First-principles data

Rh substituting for Ga in hexagonal YGaO3 (P63cm) (1 in 6) was studied in DFT-PBEsol, where its ΔE_sub equals 4.7 eV. Within N12, a neutral Pd vacancy in Ba2Pd6AlB (C2/m) (30-atom cell, from the pure elements) (remark: doubtful: it includes the strain energy of another functional's geometry) is found to have a formation energy E_f of 1.7 eV.